DFT results

Q: What does GGA-PBEsol give for a (001)-oriented surface of cubic Sr8N4O (space group F-43m) (d_slab = 5.4 Å)?
A: The specific surface energy is 0.41 J m-2.

Task: estimate the r²SCAN result for the (11-20) surface of SnHgS2 (space group R-3m) (7.3 Å film).
Answer: specific surface energy 0.31 J m-2

Q: What does r²SCAN give for a (100)-oriented surface of tetragonal Cs2GeCl4Br2 (space group I4/mmm) (d_slab = 11.1 Å)?
A: The specific surface energy is 0.13 J m-2.

Task: estimate the mBEEF result for a (010)-oriented surface of wolframite-type scandium niobate (d_slab = 11.3 Å) (remark: doubtful: it includes the strain energy of another functional's geometry).
Answer: specific surface energy 0.87 J m-2

Task: estimate the r²SCAN result for a (11-20)-oriented surface of trigonal NaAg2TlSe2 (space group P-3m1) (d_slab = 4.5 Å).
Answer: specific surface energy 0.36 J m-2

Q: What does GGA-PBEsol give for a (101)-oriented surface of tetragonal Ba3Ni2O6 (space group I4/mmm) (d_slab = 11.4 Å) (remark: doubtful)?
A: The specific surface energy is 0.72 J m-2.

Task: estimate the r²SCAN result for the (100) surface of NbCuAl (space group I4mm) (4.3 Å film).
Answer: specific surface energy 2.22 J m-2

Task: estimate the GGA-PBEsol result for the (100) surface of InGa2P3 (space group C2/m) (17.9 Å film).
Answer: specific surface energy 0.83 J m-2

Task: estimate the SCAN result for the (11-20) surface of InAlAsSb (space group P3m1) (10.8 Å film) (remark: doubtful: it includes the strain energy of another functional's geometry).
Answer: specific surface energy 0.45 J m-2

Q: What does r²SCAN give for a (100)-oriented surface of orthorhombic TiV2Mn (space group Immm) (d_slab = 4.4 Å) (remark: doubtful)?
A: The specific surface energy is 2.14 J m-2.

Q: What does r2SCAN+SOC give for the (100) surface of Hf2PtSi2 (space group P4/mbm) (6.3 Å film) (remark: doubtful: it includes the strain energy of another functional's geometry)?
A: The specific surface energy is 1.93 J m-2.

Task: estimate the r²SCAN result for a (001)-oriented surface of tetragonal Ti2Sn (space group I4/mmm) (d_slab = 13.5 Å).
Answer: specific surface energy 2.76 J m-2

Q: What does HSE06 give for the (110) surface of MgHgSe2 (space group I-42d) (6.4 Å film)?
A: The specific surface energy is 0.34 J m-2.

Task: estimate the MACE-MPA-0 (machine-learned potential) result for a (100)-oriented surface of tetragonal LaRuNiGa2 (space group P4/nmm) (d_slab = 8.7 Å).
Answer: specific surface energy 1.21 J m-2

Q: What does r²SCAN give for a (100)-oriented surface of tetragonal TiMn2Ga5 (space group I4/mmm) (d_slab = 7.6 Å) (remark: doubtful)?
A: The specific surface energy is 1.31 J m-2.

Task: estimate the PET-MAD-S 1.6 (machine-learned potential) result for a (0001)-oriented surface of hexagonal TaRu3 (space group P6_3/mmc) (d_slab = 6.5 Å).
Answer: specific surface energy 2.64 J m-2